First-principles data

Compound & Space group & System & Functional & Volume per atom [Å3/atom] \\
\hline
ZrCoNiGa & Imm2, #44 & - & PET-OMat-S (machine-learned potential) & 14.1 \\
InScO3 & R3c, #161 & - & PET-OMAD-S (machine-learned potential) & 12.2 \\
Mg2C & Fm-3m, #225 & biaxial ε∥ = +0.75%, (110) plane & LDA & 13.0 \\
VAs & I41md, #109 & - & PET-OMAD-S (machine-learned potential) & 14.7 \\
Pb4HgS3Se2 & I4mm & - & MACE-MPA-0 (machine-learned potential) & 27.6 \\
LaYO3 & Imma & - & SCAN+rVV10 & 15.3 \\
ordered W0.5Mo0.5Si & P21/m, #11 & - & PET-OMat-S (machine-learned potential) & 14.3 \\
ordered Hf0.5Ti0.5RuO4 & Cmmm, #65 & - & r2SCAN & 11.0 \\
ordered InGa0.5Al0.5O3 & P-6m2, #187 & at 5 GPa & PBEsol & 11.0 \\
Mg3Sc2 & R-3m, #166 & - & r2SCAN & 23.8 \\
FeAl2Si & P63/mmc, #194 & - & PBEsol & 13.1 \\
Pt2Ag & P-3m1, #164 & - & AM05 & 15.3 \\